crystal	space group	system	functional	remark	result
MgHg2S3	P3m1	-	r²SCAN	-	lowest optical phonon at the zone centre (negative if imaginary) 18.62 cm⁻¹
Al$_2$Co$_2$Ti	I4/mmm	at 4 GPa	GGA-PBEsol	-	net moment 0.51 μB per atom
InMg$_3$	P6$_3$/mmc	-	r²SCAN	-	volume 22.2 Å³ per atom
WMo$_2$Cr$_3$B$_6$	C2	lattice parameters set to Ta$_3$Mo$_2$WB$_6$ values	HSE	-	density of states within about 0.4 eV of the Fermi level 0.433 states/eV per atom
Bi$_3$Al$_2$Ga$_3$Sb$_2$	C2	-	HSE	-	volume 30.8 Å³ per atom
CaK$_2$H$_3$F	Immm	biaxially strained by -0.5% in the (001) plane	PBEsol+D4	-	lowest optical phonon at the zone centre (negative if imaginary) 69.35 cm⁻¹
AuPdZr$_4$	P4/mmm	-	GGA-PBEsol	-	lowest optical phonon at the zone centre (negative if imaginary) 61.05 cm⁻¹
IrZr$_5$	Cmmm	-	PET-OMat-S (machine-learned potential)	-	volume 20.6 Å³ per atom
Bi$_2$SrO$_4$	C2/m	+1% uniaxial strain parallel to [001]	rVV10	-	volume 18.6 Å³ per atom
stannite SnHgCu$_2$S$_4$	-	uniaxially strained by -2.4% along [100], zero transverse strain	r²SCAN	without LO-TO splitting	top optical phonon 355 cm⁻¹
silver indium telluride	I$\bar{4}$2m	(110) biaxial strain, ε$_∥$ = +1%, ε$_⊥$ = 0	r²SCAN	-	energy relative to the unstrained cell 1.020 meV/atom; mean in-plane stress, positive in tension 0.452 GPa
Hg$_3$MgS$_2$Te$_2$	Pm	-	GGA-PBEsol	-	computed band gap 0.00 eV